We ran DFT (r2SCAN) on an O atom (bonded to 2 In, 1 Ga and 1 Zn; 2.46 Å from the defect) at an O vacancy holding one H (charge -1; as H on metal; the missing O was bonded to 2 In and 2 Zn; nearest metals Zn at 1.7 Å, Zn at 1.9 Å, In at 2.7 Å, In at 2.7 Å and Ga at 3.2 Å) in InGaZnO₄ (amorphous, quench rate = 270 K/ps) (remark: not checked against measurements; a learned potential made the glass; metals trap two of the electrons, and in HSE06 such forms are almost never as stable as charge +1; includes a lasting rearrangement of the glass; without the cell's charged background, about 0.2 eV higher per unit of positive charge; with the core hole its sign may differ) and found that its initial-state O 1s core-level shift (CLS) from the mean O binding energy in the defect-free film is -0.05 eV and its initial-state O 1s core-level binding energy shift relative to the same atom in the defect-free structure is 0.21 eV.